formula & space group & theory & atomic volume [Å³/atom] \\
\hline
AlI$_2$Br & C2/m & r2SCAN+D4 & 41.0 \\
intermetallic ScIrSn & Pnma & r2SCAN & 19.5 \\
strontium tin phosphide (SrSn$_2$P$_2$) & R$\bar{3}$m & HSE06 & 26.0 \\
RbK2TbCl6 & R3 & r2SCAN & 33.3 \\